Computed values

cadmium zirconate (CdZrO3) (space group Pnma, orthorhombic)
functional: r2SCAN-L
computed direct band gap: 2.907 eV

Mg2CdZnO4 (space group P-4m2), at 8 GPa
functional: evGW0@r2SCAN
computed direct band gap: 3.645 eV